At the PBEsol level, the (111) surface of cubic SrF2 (space group Fm-3m) (16.6 Å film) shows a mean distance to the nearest neighbour of 2.485 Å, a distance between the film's outermost nuclei of 14.95 Å and a shortest distance between two atoms of 2.474 Å. According to revTPSS, a sheet of HfSTe has a computed band gap of 0.00 eV. According to r2SCAN, the rhombohedral Ag1 Al3 (010) surface (space group R-3m) (8.7-Å-thick slab) has a computed band gap of 0.00 eV. At the MACE-MPA-0 (machine-learned potential) level, orthorhombic Al3 As1 P2 (space group Imm2) shows a volume of 21.5 Å³/atom. At the HSE06 level, a neutral In-on-Al antisite (next to 4 As) in In4Al2As5Sb (space group Cm) (36-atom cell) shows a computed widest gap near the Fermi level of 0.997 eV and a computed gap between filled and empty levels of 0.997 eV. According to SevenNet-l3i5 (machine-learned potential), monoclinic Al1 In1 O8 Sc2 Zn2 (space group Cm) has a formation energy of -2.34 eV/atom. According to r2SCAN, cubic Cd3 Mg1 O4 (space group Pm-3m) has a volume of 12.5 Å³/atom. At the r2SCAN level, BaSrHfTiO6 (space group Pmmm) (remark: doubtful) shows a hole mass (harmonic mean over directions) of 1.297 m_e. At the PBEsol level, the CuAl2-type FeSn2 (101) surface (4.1-Å-thick slab) (remark: not the ground state) shows a work function of 4.29 eV. According to HSE06, the (110) surface of YScN2 (space group P4/mmm) (14.2 Å film) has an ionization potential of 3.77 eV. According to PET-OMAD-S (machine-learned potential), orthorhombic Ag2 Au3 Sr1 (space group Cmmm) has a formation energy of -0.36 eV/atom. According to PBE+D3(BJ), Janus PtSSe (space group P3m1) has a formation energy of -0.41 eV/atom. At the PBE level, a neutral Sb vacancy (site 1 of 2) in B3PSb2 (space group P3m1) (under +1% of biaxial strain in the (0001) plane ({111} on the underlying cubic axes), 54-atom cell) shows a net spin moment of the cell of 1 μB and a largest spin moment on one atom of 0.591 μB. At the PBE+D3(BJ) level, the tetragonal Ag1 K1 Te1 (100) surface (space group P4/nmm) (14.2-Å-thick slab) shows an ionization potential of 3.25 eV. According to EAM (force field), the rhombohedral Fe1 Ni1 (10-10) surface (space group R-3m) (3.6-Å-thick slab) has a surface energy of 1.84 J/m2. At the HSEsol level, the Al1 N1 (10-10) surface (13.6-Å-thick slab) shows a computed smallest direct gap of 3.965 eV. Measurements on bulk Al1 N1 (2H, P63mc) find a band gap of 6.2 eV (300 K). At the r2SCAN level, germanium-site sulfur (next to 1 Ge and 3 Sn) in trigonal Ge3 Si2 Sn1 (space group P3m1) (1 of 12 replaced) shows a density of states within about 0.4 eV of the Fermi level of 0.213 states/eV per atom. At the PBE level, neutral antisite indium on the copper sublattice (site 2 of 2) in tetragonal Cu2 Ga1 In1 S4 (space group I-4) (simulation box of 32 atoms) shows a mean outward shift of the defect site's first shell of neighbours of 0.262 Å and a largest shift of a host atom of 0.265 Å. At the HSE06@PBE level, the θ-Al2O3 (100) surface (space group C2/m) (5.7-Å-thick slab) shows a computed band gap of 6.04 eV. Experiment gives bulk Al2O3 (θ, C2/m) a band gap of 7.4 eV. At the PBE level, a sheet of SnGeS2Se2 shows a formation energy of -0.25 eV/atom. According to PBE, the (100) surface of argutite (GeO2) (6.7-Å-thick slab) has a surface energy of 0.82 J/m2. At the PBEsol level, the monoclinic Cr1 N4 Ti3 (010) surface (space group C2/m) (4.4-Å-thick slab) shows a mean distance to the nearest neighbour of 1.993 Å, a distance between the film's outermost nuclei of 2.971 Å and a shortest distance between two atoms of 1.945 Å. According to WC, oxygen-site phosphorus (next to 1 Co, 1 Pt and 2 Zn) in monoclinic Co1 O4 Pt2 Zn1 (space group P2/m) (1 of 16 replaced) (remark: doubtful: it includes the strain energy of another functional's geometry) has a substitution energy of 3.64 eV. According to r2SCAN, the neutral carbon interstitial in tetragonal Ba1 Pt1 Si3 (space group I4mm) (simulation box of 25 atoms) has a density of states within about 0.4 eV of the Fermi level of 0.313 states/eV per atom.